DFT results

We ran r2SCAN on HSE06 geometries on substitutional Fe on the Sn site (FeSn) in rutile SnO2 in No. 136 (charge +1, spin 3/2, about D2h symmetry, nucleus: Sn with 6 O at 2.05 to 2.12 Å, 3.69 Å from the atom with the most spin, mean of 4 alike) (remark: the ground state is unsure; the isotropic part lacks core polarization) and found that its a_iso(¹¹⁹Sn) is -5.41 MHz and its axial hyperfine parameter b(¹¹⁹Sn) in A∥ = a + 2b is -0.56 MHz.